Computed values

## In2Ba7Se6F8 [C2/m, #12]
r2SCAN shifted to the HSE06 gap results
refractive index at 589 nm (at 10° from c): 2.25
refractive index at 589 nm (at 27° from a): 2.25
refractive index at 589 nm (along b): 2.35